DFT results

C1 N3 Zr6 [R3]
functional: r²SCAN
enthalpy of formation: -1.36 eV/atom